Compound  Symmetry  System  Theory  Remark  Conduction-band discontinuity ΔE_C with respect to GaAs (HSE06 hybrid functional) [eV]  HSE06 valence band offset (hole barrier) from GaAs [eV]  HSE06 limiting barrier height for carriers from GaAs [eV]
perovskite NdCrO₃  -  (100) facet, against: GaAs  band alignment (HSE06, as a correction to r2SCAN+U+rVV10)  4f levels left out  1.79  1.17  1.17
Mg2ZnS3  Cc  (010) surface, atoms: as cut, against: GaAs  band alignment (HSE06, as a correction to r2SCAN+rVV10)  -  1.81  0.90  0.90